## ordered Sn0.25Ge0.75I2 (R-3m)
rVV10 results
length of lattice vector a: 8.684 Å
cell length c: 20.84 Å
ρ: 4.949 g cm⁻³
mean nearest-neighbour (NN) spacing: 3.070 Å
average spacing between neighboring layers: 6.945 Å

## rock-salt PbTe (Fm-3m)
GGA-PBE results
length of lattice vector a: 6.567 Å
experimental value: a = 6.454 Å (300 K)

## hexagonal MnNiGe (P63/mmc), Au substituting for Ni, 25% Au
GGA-PBE results
length of lattice vector a: 4.080 Å
cell length c: 5.828 Å
average bond length at the dopant site (11 nearest neighbors): 2.905 Å
relative change in volume per atom: 10.91 %

## ordered CdS0.6Se0.4 (Cm), substitutional P impurity at the Se site (PSe) (site 1 of 2), substitution level 1/6
GGA-PBEsol results
length of lattice vector a: 7.205 Å
b lattice parameter: 4.162 Å
cell length c: 17.30 Å
average bond length at the dopant site (4 nearest neighbors): 2.478 Å
relative change in volume per atom: -0.887 %